{"compound": "MgCdSe2", "space_group": "R3m, #160", "system": "-1% biaxial strain in the (10-10) plane", "method": "r2SCAN meta-GGA", "lowest optical phonon at the zone centre (negative if imaginary) [cm⁻¹]": 43.32, "mean electronic relative permittivity": 5.215, "long-wavelength refractive index (mean over directions)": 2.284}